First-principles data

| Formula | Space group | Theory | Enthalpy of formation [eV/atom] |
|---|---|---|---|
| GeLiNaO3 | C2/m | DFT-r2SCAN | -2.01 |
| USb2O6 | C2/m | DFT-r2SCAN | -2.25 |
| G-phase Ge7Mn6Ni16 | - | DFT-r2SCAN | -0.30 |
| Rb3Fe2Cl9 | P63mc | HSE06+D3 | -1.71 |
| ytterbium telluride (YbTe) | F-43m | DFT-PBE | -1.23 |
| actinium nickel cobalt oxide (Ac2NiCoO6) | P4/mmm | DFT-r2SCAN | -2.50 |
| MgAlO(OH)3 | Pm | r2SCAN+rVV10 | -2.11 |
| lutetium copper selenide (LuCuSe2) | P-421m | r2SCAN+D4 | -1.32 |
| sodium zinc chloride (Na2ZnCl4) | Fd-3m | DFT-r2SCAN | -1.79 |
| KGdAg4 intermetallic | F-43m | DFT-r2SCAN | 0.04 |
| Li8Al intermetallic | R-3 | DFT-PBE | -0.05 |
| sodium lanthanum titanium oxide (NaLaTiO4) | I4mm | DFT-HSE06 | -3.06 |